Simulation summary

FrAu2CuSe2 (space group C2/m) was studied in DFT-r2SCAN, where its average volume per atom equals 32 Å^3/atom.